Calculated properties

Mo1 Si1 Ta1 in Ima2, orthorhombic; PET-OMat-S (machine-learned potential); cell volume per atom 15 Å³/atom
Co1 Cu4, (0001) thin film, ~10 Å thick ({111} of the parent cubic lattice), outermost Cu replaced by Fe; HSE06 hybrid DFT; electron work function 4.7 eV
Mn3Co in P4/mmm, Ni substituting for Co, 1 in 8; r2SCAN+rVV10 (remark: doubtful: it relaxed to a cell whose proportions differ from the given one's by over 8%); density of states N(E) averaged over approximately E_F ± 0.4 eV 0.716 states/eV per atom; spin polarization near E_F -48.70 %; total spin magnetic moment of the cell 102.5 Bohr magnetons; largest single-site spin moment (m_max) 4.006 Bohr magnetons
A15 Nb₃Sn, niobium-site chromium, 1 in every 24 substituted; GGA-PBEsol; lattice parameter a 5.239 Å; mean dopant–neighbour distance over the 14 closest atoms 3.024 Å; lattice volume change on a per-atom basis -0.952 %
Ca5Ag4Zn, (101) film, about 7 Å thick ({510} on the underlying cubic axes), with Au for the outermost Ag; HSE06 hybrid DFT; density of states N(E) averaged over approximately E_F ± 0.2 eV 0.452 states/eV per atom
(101̄0)-oriented Ni1 Pt5 surface in P6̄2m, hexagonal, 8.1 Å thick; GGA-PBEsol; density of states N(E) averaged over approximately E_F ± 0.2 eV 1.835 states/eV per atom; spin polarization near E_F -15.06 %; largest single-site spin moment (m_max) 0.792 Bohr magnetons
(112̄0)-oriented Co3 Cu5 surface in R3̄m, rhombohedral, 6.2 Å thick; GGA-PBEsol; density of states N(E) averaged over approximately E_F ± 0.2 eV 0.837 states/eV per atom; largest single-site spin moment (m_max) 1.840 Bohr magnetons
(0001)-oriented Pd3 V1 surface in P6₃/mmc, hexagonal, 4.4 Å thick; r2SCAN meta-GGA; density of states N(E) averaged over approximately E_F ± 0.2 eV 0.725 states/eV per atom; spin polarization near E_F 62.32 %; largest single-site spin moment (m_max) 2.019 Bohr magnetons